First-principles data

| compound | case | functional | E_HOMO − E_vac of the slab after the reaction step with any gaseous product removed [eV] | slab LUMO energy relative to vacuum after the reaction step (any gaseous product removed) [eV] | change in outward dipole moment per cell from the pre-reaction to the post-reaction surface (any gaseous product removed) [e Å] |
|---|---|---|---|---|---|
| α-cristobalite SiO2(101) with 4.9 single silanols per nm² | reaction O-GeCl3* + H2O → O-GeCl2(OH)* + HCl (co-reactant's ligand exchange; following O-H* + GeCl4 → O-GeCl3* + HCl; the grafted Ge is bonded to one O of the surface), 1.63 nm² cell | r2SCAN+rVV10 | -8.16 | -2.63 | -0.08 |